Calculated properties

- the gas-phase ion-pair formation e⁻ + AlH2(OEt) → AlH2⁻ + OEt⁺ (rearranged) + e⁻: CCSD(T)//ωB97X-D3(BJ) (remark: not checked against measurements) thermochemical threshold energy at 0 K 10.21 eV
- IrBr₂⁺ + O + 2e⁻ channel in electron ionization of gaseous IrOBr₂: B2GP-PLYP-D3(BJ)//ωB97X-D3(BJ) (remark: not checked against measurements; a ground state's spin is unsure) thermochemical threshold energy at 0 K 14.18 eV
- the gas-phase ion-pair formation e⁻ + MoCl3(NCMe)2 → MoCl2(NCMe)2⁺ + Cl⁻ + e⁻, NCMe: acetonitrile: ωB97M-V//ωB97X-D3(BJ) (remark: not checked against measurements) thermochemical threshold energy at 0 K 6.03 eV
- gas-phase dissociative electron attachment e⁻ + GaMe(OH) → GaMe + OH⁻: B2GP-PLYP-D3(BJ)//ωB97X-D3(BJ) (remark: not checked against measurements) thermochemical threshold energy at 0 K 1.20 eV
- ion-pair production in the gas phase (e + SnHCl₂ → SnCl₂⁺ + H⁻ + e): PBE0-D3(BJ)//ωB97X-D3(BJ) (remark: not checked against measurements) thermochemical threshold energy at 0 K 10.29 eV
- the gas-phase dissociative ionization e⁻ + 4-FC6H4NH2 → C6H5FN⁺ (SMILES [NH]c1ccc(F)cc1) + H + 2 e⁻, parent molecule: 4-fluoroaniline: r²SCAN-D4//ωB97X-D3(BJ) thermochemical threshold energy at 0 K 11.64 eV
- gas-phase dissociative ionization e⁻ + Ru(allyl)2(CO) → Ru(allyl)(CO) + allyl⁺ + 2 e⁻: ωB97M-V//ωB97X-D3(BJ) (remark: not checked against measurements) thermochemical threshold energy at 0 K 10.79 eV
- dissociative (e,2e) ionization of gas-phase CoF(CO) to CO⁺ and neutral CoF: ωB97M-V//ωB97X-D3(BJ) (remark: not checked against measurements; a ground state's spin is unsure; spin-contaminated) thermochemical threshold energy at 0 K 15.87 eV
- IrOF₃ + F⁺ + 2e⁻ channel in the electron ionization of gas-phase IrOF₄: B2GP-PLYP-D3(BJ)//ωB97X-D3(BJ) (remark: not checked against measurements) thermochemical threshold energy at 0 K 19.80 eV
- gas-phase dissociative electron attachment e⁻ + AsH2(NHtBu) → AsH(NHtBu)⁻ + H: ωB97M-V//ωB97X-D3(BJ) (remark: not checked against measurements) thermochemical threshold energy at 0 K 1.95 eV
- gas-phase dissociative ionization e⁻ + AlMe2(NHMe) → AlMe(NHMe)⁺ + CH3 + 2 e⁻: B2GP-PLYP-D3(BJ)//ωB97X-D3(BJ) (remark: not checked against measurements) thermochemical threshold energy at 0 K 9.75 eV
- InF₂ + I⁺ + 2e⁻ channel in the electron ionization of gas-phase InF₂I: ωB97M-V//ωB97X-D3(BJ) (remark: not checked against measurements) thermochemical threshold energy at 0 K 12.85 eV
- ion-pair production in the gas phase (e + AlOCl → AlCl⁺ + O⁻ + e): PBE0-D3(BJ)//ωB97X-D3(BJ) (remark: not checked against measurements) thermochemical threshold energy at 0 K 11.91 eV
- the gas-phase dissociative ionization e⁻ + TiCl(OEt) → TiCl⁺ + OEt + 2 e⁻: r²SCAN-D4//ωB97X-D3(BJ) (remark: not checked against measurements; a structure keeps a stray imaginary mode) thermochemical threshold energy at 0 K 11.84 eV
- ZrCl₂Br⁻ + Br dissociation channel of electron attachment to an isolated ZrCl₂Br₂ molecule: ωB97M-V//ωB97X-D3(BJ) (remark: not checked against measurements; a ground state's spin is unsure; spin-contaminated) thermochemical threshold energy at 0 K 2.62 eV
- gas-phase dissociative ionization e⁻ + ZnCl(NMe2) → ZnCl⁺ + NMe2 + 2 e⁻: CCSD(T)//ωB97X-D3(BJ) (remark: not checked against measurements) thermochemical threshold energy at 0 K 11.95 eV
- gas-phase ion-pair formation e⁻ + Ge(OEt)4 → Ge(OEt)3⁻ + OEt⁺ (rearranged) + e⁻: B2GP-PLYP-D3(BJ)//ωB97X-D3(BJ) (remark: not checked against measurements) thermochemical threshold energy at 0 K 7.71 eV
- gas-phase ion-pair formation e⁻ + MgCl(NMe2) → Mg(NMe2)⁺ + Cl⁻ + e⁻: B2GP-PLYP-D3(BJ)//ωB97X-D3(BJ) (remark: not checked against measurements; a ground state's spin is unsure) thermochemical threshold energy at 0 K 8.11 eV
- the gas-phase dissociative ionization e⁻ + BHFCl → BFCl + H⁺ + 2 e⁻: B2GP-PLYP-D3(BJ)//ωB97X-D3(BJ) (remark: not checked against measurements) thermochemical threshold energy at 0 K 18.03 eV
- gas-phase dissociative electron attachment e⁻ + Zn(OH)(acac) → Zn(OH) + acac⁻, acac: acetylacetonato: ωB97M-V//ωB97X-D3(BJ) (remark: not checked against measurements) thermochemical threshold energy at 0 K 1.38 eV
- gas-phase dissociative electron attachment e⁻ + BiMe3 → BiMe2⁻ + CH3: ωB97M-V//ωB97X-D3(BJ) (remark: not checked against measurements) thermochemical threshold energy at 0 K 1.28 eV
- ZrH + H⁺ + 2e⁻ channel in the electron ionization of gas-phase ZrH₂: ωB97M-V//ωB97X-D3(BJ) (remark: not checked against measurements; a ground state's spin is unsure) thermochemical threshold energy at 0 K 16.51 eV
- WCl₄⁺ + Br + 2e⁻ channel in electron ionization of gaseous WCl₄Br: ωB97M-V//ωB97X-D3(BJ) (remark: not checked against measurements) thermochemical threshold energy at 0 K 10.18 eV
- gas-phase negative ion formation via e⁻ + HfFCl₂ → HfFCl + Cl⁻: B2GP-PLYP-D3(BJ)//ωB97X-D3(BJ) (remark: not checked against measurements) thermochemical threshold energy at 0 K 1.69 eV